Formula; Symmetry; Functional; Result
SrAg2GeSe2S2; C2; DFT (r2SCAN); "Ge–S nearest-neighbor distance 2.22 angstrom; Ge–Se nearest-neighbor distance 2.36 angstrom; Ag–S nearest-neighbor distance 2.49 angstrom; Sr–Se nearest-neighbor distance 3.22 angstrom"
TiCo2Pd; P4/mmm; DFT (r2SCAN); "shortest Co–Co distance 2.60 angstrom; Ti–Pd nearest-neighbor distance 2.60 angstrom"
BaCaPdSi3; Fmmm; DFT (r2SCAN); "shortest Si–Si distance 2.31 angstrom; Pd–Si nearest-neighbor distance 2.42 angstrom; Ca–Pd nearest-neighbor distance 3.30 angstrom; Ba–Pd nearest-neighbor distance 3.36 angstrom"
V3(PO4)2; P21/c; r²SCAN+U; "P–O nearest-neighbor distance 1.53 angstrom; V–O nearest-neighbor distance 2.08 angstrom"
MgZrZn10; Pmmm; DFT (r2SCAN); "shortest Zn–Zn distance 2.45 angstrom; Mg–Zn nearest-neighbor distance 2.92 angstrom; Zr–Zn nearest-neighbor distance 2.96 angstrom"
Bi2MgRhO6; P21/c; DFT (r2SCAN); "Rh–O nearest-neighbor distance 2.00 angstrom; Mg–O nearest-neighbor distance 2.07 angstrom; Bi–O nearest-neighbor distance 2.28 angstrom"
Mg2InGa; P4/mmm; DFT (r2SCAN); "Mg–Ga nearest-neighbor distance 3.06 angstrom; Mg–In nearest-neighbor distance 3.06 angstrom"
Na4MnCr3Se8; R-3m; DFT (r2SCAN); "Cr–Se nearest-neighbor distance 2.56 angstrom; Mn–Se nearest-neighbor distance 2.61 angstrom; Na–Se nearest-neighbor distance 2.94 angstrom"
C8H12O2; P2_1/c; r²SCAN+rVV10; "C–H nearest-neighbor distance 1.09 angstrom; C–O nearest-neighbor distance 1.44 angstrom"
Li2LaIO6; R-3; DFT (r2SCAN); "I–O nearest-neighbor distance 1.88 angstrom; Li–O nearest-neighbor distance 1.96 angstrom; La–O nearest-neighbor distance 2.43 angstrom"
YbTi(PO4)2; C2/m; r²SCAN+U; "P–O nearest-neighbor distance 1.51 angstrom; Ti–O nearest-neighbor distance 1.92 angstrom; Yb–O nearest-neighbor distance 2.28 angstrom"
Mn13Ga9; C2/m; DFT (r2SCAN); "Mn–Ga nearest-neighbor distance 2.54 angstrom; shortest Mn–Mn distance 2.63 angstrom"
Sr2BeReN4; P2_1/m; DFT (r2SCAN); "Be–N nearest-neighbor distance 1.63 angstrom; Re–N nearest-neighbor distance 1.79 angstrom; Sr–N nearest-neighbor distance 2.60 angstrom"
Y2ScZrAs4; P2/m; DFT (r2SCAN); "Sc–As nearest-neighbor distance 2.76 angstrom; Zr–As nearest-neighbor distance 2.76 angstrom; Y–As nearest-neighbor distance 2.87 angstrom"
K2AgPuCl8; P2/m; r²SCAN+rVV10; "Ag–Cl nearest-neighbor distance 2.37 angstrom; Pu–Cl nearest-neighbor distance 2.58 angstrom; K–Cl nearest-neighbor distance 3.02 angstrom"
Y2Zn2GeSi; Pmmn; DFT (r2SCAN); "Zn–Si nearest-neighbor distance 2.34 angstrom; Zn–Ge nearest-neighbor distance 2.39 angstrom; Y–Zn nearest-neighbor distance 3.09 angstrom"
monoclinic potassium chlorate(V); -; DFT (r2SCAN); "Cl–O nearest-neighbor distance 1.49 angstrom; K–O nearest-neighbor distance 2.80 angstrom"
YMn10Fe2; C222_1; DFT (r2SCAN); "Mn–Fe nearest-neighbor distance 2.43 angstrom; shortest Mn–Mn distance 2.53 angstrom; Y–Mn nearest-neighbor distance 3.06 angstrom"
BaAu2In3; C2/m; DFT (r2SCAN); "Au–In nearest-neighbor distance 2.74 angstrom; Ba–Au nearest-neighbor distance 3.46 angstrom"
K2Na2Nd4Nb2O13; C2/c; DFT (r2SCAN); "Nb–O nearest-neighbor distance 1.83 angstrom; Na–O nearest-neighbor distance 2.27 angstrom; Nd–O nearest-neighbor distance 2.38 angstrom; K–O nearest-neighbor distance 2.83 angstrom"
Ag3BiF6; P2_1/c; DFT (r2SCAN); "Bi–F nearest-neighbor distance 2.26 angstrom; Ag–F nearest-neighbor distance 2.37 angstrom"
C6H8GdNO9S; P-1; r²SCAN+rVV10; "H–O nearest-neighbor distance 0.98 angstrom; N–H nearest-neighbor distance 1.03 angstrom; H–C nearest-neighbor distance 1.08 angstrom; C–O nearest-neighbor distance 1.26 angstrom; shortest C–C distance 1.37 angstrom; O–S nearest-neighbor distance 1.47 angstrom"
K3InW2O9; P-3m1; DFT (r2SCAN); "W–O nearest-neighbor distance 1.85 angstrom; In–O nearest-neighbor distance 2.14 angstrom; K–O nearest-neighbor distance 2.80 angstrom"
C14 TiMn2; -; DFT (r2SCAN); "shortest Mn–Mn distance 2.41 angstrom; shortest Ti–Ti distance 2.85 angstrom"